Task: estimate the SOGGA result for Br3CdCl3RbSb (P1, triclinic).
Answer: formation energy -1.1 eV per atom

Q: What does PBEsol give for BCs3OS2 (Pm, monoclinic)?
A: The formation energy is -1.4 eV per atom.

Q: What does AM05 give for KLuTe2 (R-3m, rhombohedral)?
A: The formation energy is -1.3 eV per atom.

Q: What does PBEsol give for Cs2Se (Fm-3m, cubic)?
A: The formation energy is -1.1 eV per atom.